First-principles data

Ti₆TaSiC₄ in P6̄m2, No. 187 was studied in vdW-DF2, where its average DOS within approximately ±0.4 eV of the Fermi level equals 0.513 states/eV per atom.
Within GGA-PBEsol, GaAlBNAs₂ in Cm, No. 8 is found to have an average DOS within approximately ±0.4 eV of the Fermi level of 0.081 states/eV per atom.
WSn₃S₆Te₂ in P3m1, No. 156 (on the lattice of WMo3S6Te2) was studied in GGA-PBEsol (remark: doubtful), where its average DOS within approximately ±0.4 eV of the Fermi level equals 0.304 states/eV per atom.
Within WC, Mn₂Fe₂HfZrSi₄ in C222, No. 21 is found to have an average DOS within approximately ±0.4 eV of the Fermi level of 0.661 states/eV per atom, a spin polarization near the Fermi level of -26.43 % and a max. atomic spin moment ms of 2.337 μ_B.